monoclinic strontium dialuminate (space group #15), substitutional bromine on the oxygen site (site 1 of 4), 1 of 28 replaced by rev-vdW-DF2 -> calculated widest gap near the Fermi level 2.998 eV, calculated gap between filled and empty levels 0.000 eV; vs observed: SrAl4O7 (C2/c): optical gap 5.11 eV (powder, doped with 15% Dy3+, combustion synthesis, UV absorption)